Computed values

formula, space group, method, result
Sr₄Si₂₃, "Pm3̄n, #223", r2SCAN, shear modulus 48.6 GPa; Young's modulus 122 GPa; Poisson ratio 0.26; density 3.07 g/cm³; hydrostatic bulk modulus 85.2 GPa; universal anisotropy index 0.00
Rh₂Ni₇Y₃, "R3̄m, #166", r2SCAN, magnetisation 0.19 T; spin polarisation at Fermi level -44 %
Sn₂Pd₈Zr, "C2/m, #12", r2SCAN, formation energy -0.6 eV/atom
SnIr₂Mg, "P4/mmm, #123", r2SCAN, interband ε2 (3 eV) 12; interband ε2 (5 eV) 8.1
Ag₂BaGeSe₂S₂, "Fmm2, #42", r2SCAN+rVV10, hole mass (along b) 0.39 m_e; hole mass (along a) 0.43 m_e; hole mass (along c) 0.87 m_e
Ca2Ga3Ge, Pmm2, r2SCAN, interband ε2 (3 eV) 12; interband ε2 (5 eV) 7.4
AlRu₄Mn₃, "Pmmm, #47", r2SCAN, net magnetic moment 0.4 μB/atom
LiMnF₄·H₂O, "Pnma, #62", r2SCAN+U, effective density of valence states at 300 K 1.2e+20 per cm³; distance to the next valence band of its spin 0.00 eV; distance to the valence top of the other spin 1.40 eV
C₁₉H₂₀Ru, "P1̄, #2", r2SCAN+rVV10 shifted to the HSE06 gap, refractive index at long wavelengths 1.92; electronic permittivity 3.68; refractive index at 589 nm 1.99; birefringence at long wavelengths 0.135; birefringence at 589 nm 0.205; Abbe number 14
Rb6TcF12, P-1, r2SCAN, net magnetic moment 0.2 μB/atom
Sc6Ni2Ga, Immm, r2SCAN, formation energy -0.4 eV/atom
PbTh₂C, "R3̄m, #166", r2SCAN, plasma frequency 4.42 eV; rms Fermi velocity 6.27 ×10⁵ m/s; resistivity times mean free path 16.7 ×10⁻¹⁶ Ω m²; lowest plasma frequency 2.52 eV; highest plasma frequency 5.11 eV; resistivity times mean free path along best axis 12.7 ×10⁻¹⁶ Ω m²
Np₂TlBr₆, "C2/m, #12", r2SCAN+rVV10, electron density of states mass 6.0 m_e; effective density of conduction states at 300 K 3.7e+20 per cm³; distance to the next conduction band of its spin 0.11 eV; distance to the conduction bottom of the other spin 0.74 eV; hole mass 2.8 m_e; hole density of states mass 3.8 m_e
RbSi₃BO₈, "C2, #5", r2SCAN, energy above hull 1 meV/atom; cohesive energy 6.24 eV/atom; density 3.06 g/cm³
Np₂ScTl₃Te₆, "C2/m, #12", r2SCAN+rVV10, net magnetic moment 0.0 μB/atom
AuCu₂Y₂, "C2/m, #12", r2SCAN, states at the Fermi level per eV per atom of its element (Y 4d) 0.97; states at the Fermi level per eV per atom of its element (Cu 3d) 0.067; states at the Fermi level per eV per atom of its element (Au 5d) 0.053